DFT-HSE06 run on CsFeS2O8 (P-3, #147) (remark: not the ground state) finished: calculated widest gap near the Fermi level = 3.700 eV, calculated gap between filled and empty levels = 3.700 eV, largest spin moment on one atom = 4.251 μB
DFT-HSE06 run on Bi3InS6 (P2_1/m, #11) finished: calculated smallest direct gap = 1.398 eV